Crystal  Space group  Functional  Mean Ga–neighbor distance (13 nearest neighbors) [angstrom]
Rh8Al5Ga3  P1  r2SCAN  2.761